At the DFT (r2SCAN) level, Sc₄MgIr₃ in R-3m shows a DOS at EF of 0.32 per eV per atom.

At the r2SCAN+rVV10 level, PaHICl in R3m shows a DOS at EF of 0.054 per eV per atom.

According to DFT (r2SCAN), NbVGa₂ in P4/mmm has a DOS at EF of 0.42 per eV per atom.

According to DFT (r2SCAN), NiCr₂S₄ in Fd-3m has a DOS at EF of 0.62 per eV per atom.

According to DFT (r2SCAN), ZrZnGa in P-6m2 has a DOS at EF of 0.36 per eV per atom.

According to DFT (r2SCAN), Sc₄FeRu₃ in I4/mmm has a DOS at EF of 0.49 per eV per atom.

At the DFT (r2SCAN) level, Cr₃GaC₂ in P6₃/mmc shows a DOS at EF of 0.51 per eV per atom.

At the DFT (r2SCAN) level, NiIr₅Ga₄ in P4/mmm shows a DOS at EF of 0.33 per eV per atom.